At the rSCAN level, Hf4C3N in P4/mmm (remark: doubtful: it includes the strain energy of another functional's geometry) shows a formation energy of -1.4 eV atom⁻¹.

According to PET-OMat-S (machine-learned potential), Pt2Pd2Mg in Immm has a bulk modulus B of 166 GPa.

At the rSCAN level, AgNaSn2Cl6 in R3 (remark: doubtful: it includes the strain energy of another functional's geometry) shows a formation energy of -1.2 eV atom⁻¹.

According to DFT-r2SCAN, orthorhombic magnesium silicon nitride (+2.4% strain along [100], no Poisson relaxation) has a lowest zone-center optical phonon frequency (negative if imaginary) of 219.9 1/cm, an average electronic part of the relative permittivity of 4.101 and a polarization-averaged long-wavelength refractive index of 2.025.